Simulation summary

[PET-MAD-S 1.6 (machine-learned potential)] CsHg4As3 (space group P4/mmm): bulk elastic modulus = 24 GPa